Relaxed structures from a DFT study of the etch step CH3Cl(g) → CH3 (on 1 O) + Cl (on 1 W) (CH3Cl breaking its C-Cl bond) on bare monoclinic WO3(001)

They can include metastable forms and reference structures, such as a clean host or a free molecule. Learned potentials proposed many of the starting structures, and made any amorphous part.

A slab (CClH3O96W32), relaxed in r2SCAN+rVV10 with the first 64 atoms held:
133
Lattice="10.4162 0 0 -0.0416 10.4161 0 0 0 32.5" pbc="T T F"
O 4.424 1.112 6
O 9.318 1.441 6.007
O 9.612 6.32 6
O 4.089 6.649 6.007
W 4.149 1.048 7.661
W 9.277 1.123 7.662
O 8.126 4.812 7.746
O 2.88 4.854 7.699
W 4.048 6.331 7.662
W 9.336 6.256 7.661
O 2.897 10.02 7.746
O 8.067 10.062 7.699
O 2.665 2.281 7.782
O 5.561 5.127 7.781
O 7.852 7.489 7.782
O 0.332 10.335 7.781
O 7.856 2.3 8.171
O 0.109 2.528 8.24
O 5.28 2.561 8.194
O 0.368 5.108 8.168
O 2.628 7.508 8.171
O 5.297 7.737 8.24
O 0.051 7.769 8.194
O 5.555 10.316 8.168
W 1.564 3.659 8.407
W 6.673 3.763 8.408
W 6.751 8.867 8.407
W 1.444 8.971 8.408
O 9.296 0.739 9.964
O 3.805 1.02 9.976
O 4.067 5.947 9.964
O 8.992 6.228 9.976
O 1.916 3.687 10.095
O 6.723 4.072 10.104
O 7.103 8.895 10.095
O 1.494 9.28 10.104
W 4.215 0.994 11.665
W 9.344 1.102 11.664
O 0.459 2.131 11.727
O 5.624 2.179 11.666
O 8.207 2.538 11.728
O 0.05 4.708 11.725
W 9.402 6.202 11.665
W 4.115 6.31 11.664
O 5.646 7.339 11.727
O 0.395 7.387 11.666
O 2.979 7.746 11.728
O 5.237 9.916 11.725
O 3.039 2.491 12.233
O 5.211 4.751 12.222
O 2.626 5.152 12.223
O 8.226 7.699 12.233
O -0.018 9.959 12.222
O 7.813 10.36 12.223
W 1.601 3.622 12.293
W 6.707 3.693 12.293
O 7.883 5.107 12.284
W 6.788 8.83 12.293
W 1.478 8.902 12.293
O 2.654 10.315 12.284
O 4.554 1.029 13.857
O 9.432 1.367 13.868
O 9.741 6.237 13.857
O 4.203 6.575 13.868
O 6.745 3.254 13.976
O 1.2 3.59 13.987
O 1.513 8.461 13.976
O 6.391 8.797 13.988
W 9.466 0.917 15.549
W 4.151 0.994 15.548
O 3.066 4.717 15.549
W 4.237 6.125 15.549
O 2.718 2.131 15.602
O 8.326 4.678 15.635
O 5.745 5.085 15.618
W 9.346 6.203 15.558
O 7.914 7.342 15.623
O 3.096 9.879 15.611
O 8.251 9.927 15.554
O 0.516 10.293 15.618
O 7.97 2.083 16.116
O 5.294 2.494 16.108
O 0.493 5.128 16.115
O 2.744 7.292 16.12
O 0.074 7.705 16.121
O 5.672 10.336 16.113
O 0.131 2.443 16.184
W 6.825 3.511 16.177
W 1.538 3.621 16.175
O 5.321 7.65 16.181
W 1.602 8.724 16.18
W 6.723 8.832 16.178
O 9.456 0.528 17.733
O 3.835 0.943 17.734
O 4.225 5.739 17.73
O 9.069 6.159 17.778
O 1.964 3.597 17.861
O 6.859 3.861 17.878
O 7.131 8.821 17.869
O 1.662 9.106 17.877
W 9.515 0.843 19.428
W 4.187 0.968 19.423
W 4.284 6.045 19.427
W 9.401 6.182 19.479
O 0.493 2.04 19.629
O 5.659 2.068 19.612
O 0.157 4.692 19.636
O 5.673 7.249 19.637
O 0.45 7.316 19.568
O 8.335 2.316 19.676
O 3.114 7.541 19.67
O 5.327 9.915 19.652
O 3.108 2.358 20.049
O 8.275 7.576 20.036
O 5.36 4.674 20.058
O 2.799 5.037 20.092
O 8.023 4.974 20.071
O 0.145 9.895 20.076
O 2.828 10.206 20.142
O 7.993 10.235 20.099
W 6.911 3.485 20.166
W 1.607 3.576 20.156
W 1.694 8.697 20.16
W 6.785 8.789 20.155
O 6.884 3.201 21.831
O 1.319 3.5 21.819
O 1.65 8.387 21.821
O 6.504 8.715 21.822
Cl 9.887 6.062 22.286
H 9.467 8.391 22.254
C 9.31 7.612 22.992
H 8.259 7.496 23.228
H 9.916 7.786 23.875

A slab (CClH3O96W32), relaxed in r2SCAN+rVV10 with the first 64 atoms held:
133
Lattice="10.4162 0 0 -0.0416 10.4161 0 0 0 32.5" pbc="T T F"
O 4.424 1.112 6
O 9.318 1.441 6.007
O 9.612 6.32 6
O 4.089 6.649 6.007
W 4.149 1.048 7.661
W 9.277 1.123 7.662
O 8.126 4.812 7.746
O 2.88 4.854 7.699
W 4.048 6.331 7.662
W 9.336 6.256 7.661
O 2.897 10.02 7.746
O 8.067 10.062 7.699
O 2.665 2.281 7.782
O 5.561 5.127 7.781
O 7.852 7.489 7.782
O 0.332 10.335 7.781
O 7.856 2.3 8.171
O 0.109 2.528 8.24
O 5.28 2.561 8.194
O 0.368 5.108 8.168
O 2.628 7.508 8.171
O 5.297 7.737 8.24
O 0.051 7.769 8.194
O 5.555 10.316 8.168
W 1.564 3.659 8.407
W 6.673 3.763 8.408
W 6.751 8.867 8.407
W 1.444 8.971 8.408
O 9.296 0.739 9.964
O 3.805 1.02 9.976
O 4.067 5.947 9.964
O 8.992 6.228 9.976
O 1.916 3.687 10.095
O 6.723 4.072 10.104
O 7.103 8.895 10.095
O 1.494 9.28 10.104
W 4.215 0.994 11.665
W 9.344 1.102 11.664
O 0.459 2.131 11.727
O 5.624 2.179 11.666
O 8.207 2.538 11.728
O 0.05 4.708 11.725
W 9.402 6.202 11.665
W 4.115 6.31 11.664
O 5.646 7.339 11.727
O 0.395 7.387 11.666
O 2.979 7.746 11.728
O 5.237 9.916 11.725
O 3.039 2.491 12.233
O 5.211 4.751 12.222
O 2.626 5.152 12.223
O 8.226 7.699 12.233
O -0.018 9.959 12.222
O 7.813 10.36 12.223
W 1.601 3.622 12.293
W 6.707 3.693 12.293
O 7.883 5.107 12.284
W 6.788 8.83 12.293
W 1.478 8.902 12.293
O 2.654 10.315 12.284
O 4.554 1.029 13.857
O 9.432 1.367 13.868
O 9.741 6.237 13.857
O 4.203 6.575 13.868
O 6.74 3.253 13.977
O 1.203 3.588 13.987
O 1.509 8.458 13.976
O 6.394 8.792 13.988
W 9.466 0.917 15.549
W 4.153 0.984 15.549
W 4.237 6.125 15.549
O 2.722 2.129 15.609
O 3.069 4.715 15.552
O 8.327 4.671 15.618
O 5.746 5.085 15.62
W 9.348 6.191 15.558
O 7.918 7.337 15.639
O 3.094 9.876 15.601
O 8.253 9.924 15.552
O 0.515 10.291 15.617
O 7.969 2.083 16.113
O 5.295 2.493 16.124
O 0.496 5.124 16.112
O 2.743 7.291 16.115
O 0.073 7.698 16.13
O 5.675 10.336 16.102
O 0.133 2.441 16.183
W 6.822 3.51 16.177
W 1.543 3.615 16.177
O 5.322 7.65 16.18
W 1.597 8.719 16.178
W 6.726 8.829 16.178
O 9.451 0.532 17.727
O 3.836 0.91 17.733
O 4.225 5.749 17.729
O 9.071 6.11 17.783
O 1.966 3.591 17.864
O 6.882 3.881 17.877
O 7.118 8.835 17.871
O 1.664 9.104 17.873
W 9.512 0.843 19.424
W 4.201 0.964 19.419
W 4.28 6.056 19.426
O 5.665 2.078 19.545
W 9.413 6.172 19.482
O 0.5 2.028 19.641
O 0.166 4.674 19.64
O 0.45 7.301 19.561
O 8.341 2.324 19.66
O 5.661 7.26 19.653
O 3.1 7.533 19.662
O 5.332 9.923 19.704
O 5.373 4.682 20.046
O 8.268 7.57 19.986
O 3.12 2.346 20.054
W 6.907 3.488 20.144
O 2.812 5.024 20.099
O 8.047 4.966 20.146
O 0.141 9.884 20.052
O 2.827 10.201 20.141
O 7.997 10.242 20.105
W 1.615 3.567 20.161
W 1.69 8.71 20.159
W 6.803 8.783 20.174
O 6.834 3.143 21.8
O 1.326 3.492 21.826
O 1.644 8.393 21.817
O 6.559 8.682 21.843
Cl 9.959 6.3 22.288
H 9.31 4.05 22.601
H 7.962 5.193 22.914
C 9.015 4.985 23.064
H 9.282 5.002 24.116

A slab (CClH3O96W32), relaxed in r2SCAN+rVV10 with the first 64 atoms held:
133
Lattice="10.4162 0 0 -0.0416 10.4161 0 0 0 32.5" pbc="T T F"
O 4.424 1.112 6
O 9.318 1.441 6.007
O 9.612 6.32 6
O 4.089 6.649 6.007
W 4.149 1.048 7.661
W 9.277 1.123 7.662
O 8.126 4.812 7.746
O 2.88 4.854 7.699
W 4.048 6.331 7.662
W 9.336 6.256 7.661
O 2.897 10.02 7.746
O 8.067 10.062 7.699
O 2.665 2.281 7.782
O 5.561 5.127 7.781
O 7.852 7.489 7.782
O 0.332 10.335 7.781
O 7.856 2.3 8.171
O 0.109 2.528 8.24
O 5.28 2.561 8.194
O 0.368 5.108 8.168
O 2.628 7.508 8.171
O 5.297 7.737 8.24
O 0.051 7.769 8.194
O 5.555 10.316 8.168
W 1.564 3.659 8.407
W 6.673 3.763 8.408
W 6.751 8.867 8.407
W 1.444 8.971 8.408
O 9.296 0.739 9.964
O 3.805 1.02 9.976
O 4.067 5.947 9.964
O 8.992 6.228 9.976
O 1.916 3.687 10.095
O 6.723 4.072 10.104
O 7.103 8.895 10.095
O 1.494 9.28 10.104
W 4.215 0.994 11.665
W 9.344 1.102 11.664
O 0.459 2.131 11.727
O 5.624 2.179 11.666
O 8.207 2.538 11.728
O 0.05 4.708 11.725
W 9.402 6.202 11.665
W 4.115 6.31 11.664
O 5.646 7.339 11.727
O 0.395 7.387 11.666
O 2.979 7.746 11.728
O 5.237 9.916 11.725
O 3.039 2.491 12.233
O 5.211 4.751 12.222
O 2.626 5.152 12.223
O 8.226 7.699 12.233
O -0.018 9.959 12.222
O 7.813 10.36 12.223
W 1.601 3.622 12.293
W 6.707 3.693 12.293
O 7.883 5.107 12.284
W 6.788 8.83 12.293
W 1.478 8.902 12.293
O 2.654 10.315 12.284
O 4.554 1.029 13.857
O 9.432 1.367 13.868
O 9.741 6.237 13.857
O 4.203 6.575 13.868
O 6.74 3.259 13.978
O 1.205 3.585 13.988
O 1.509 8.466 13.977
O 6.394 8.789 13.988
W 4.158 0.985 15.55
O 8.255 9.924 15.548
W 9.458 0.921 15.55
O 2.722 2.127 15.618
O 3.072 4.713 15.552
O 8.328 4.677 15.633
O 5.743 5.092 15.634
W 4.23 6.13 15.551
W 9.353 6.194 15.558
O 7.918 7.336 15.641
O 3.095 9.879 15.61
O 0.514 10.299 15.634
O 7.966 2.087 16.106
O 5.294 2.495 16.113
O 0.503 5.128 16.1
O 2.739 7.294 16.108
O 0.072 7.706 16.122
O 5.68 10.336 16.098
O 0.131 2.445 16.188
W 6.818 3.516 16.178
W 1.543 3.613 16.178
O 5.318 7.653 16.184
W 1.595 8.728 16.183
W 6.727 8.825 16.178
O 9.424 0.543 17.73
O 3.864 0.914 17.733
O 4.194 5.764 17.742
O 9.113 6.126 17.781
O 1.961 3.607 17.869
O 6.863 3.864 17.881
O 7.124 8.831 17.87
O 1.663 9.09 17.884
W 4.216 0.946 19.422
W 9.496 0.86 19.425
W 4.267 6.064 19.44
W 9.423 6.157 19.484
O 0.498 2.035 19.61
O 5.67 2.066 19.608
O 5.663 7.25 19.646
O 0.456 7.299 19.619
O 8.335 2.333 19.685
O 0.163 4.679 19.678
O 3.097 7.543 19.716
O 5.331 9.903 19.683
O 3.126 2.35 20.036
O 8.277 7.57 19.997
O 5.349 4.677 20.056
O 2.795 5.031 20.128
O 8.018 4.987 20.084
O 0.135 9.9 20.052
O 2.823 10.214 20.139
O 7.989 10.244 20.106
W 1.63 3.545 20.161
W 6.896 3.503 20.17
W 1.673 8.725 20.182
W 6.817 8.771 20.171
O 6.866 3.213 21.834
O 1.342 3.428 21.823
O 6.55 8.679 21.837
O 1.628 8.455 21.85
Cl 9.533 6.222 22.387
H 1.473 5.967 22.477
C 0.693 5.997 23.229
H 0.631 5.06 23.768
H 0.817 6.854 23.88
